Calculated properties

Task: estimate the r2SCAN+rVV10 result for Ga adatom (single atom) on defect-free freestanding graphene (where the adatom comes to rest).
Answer: Bader partial charge of gallium 0.65 e and nearest-neighbor Ga–C distance 2.59 Å